Calculated properties

DFT (r2SCAN) run on Cu7Au5 in C2/m, neutral Au vacancy defect (next to 5 Au and 7 Cu), 36-atom cell, Cu-rich growth conditions finished: E_f = 0.96 eV
DFT (r2SCAN) run on Ga3In3P4As2 in Pmm2, neutral P-on-As antisite (next to 4 In), pure-element reservoirs, 24-atom supercell finished: E_f = -0.06 eV